DFT results

- orthorhombic Mn3Ir2Pt10Ga (Pmm2), near configuration: r2SCAN shortest distance between the two Ir atoms 2.694 Å
- IrPt11Ag4 (Ama2), far pair: r2SCAN shortest distance between the two Ir atoms 4.846 Å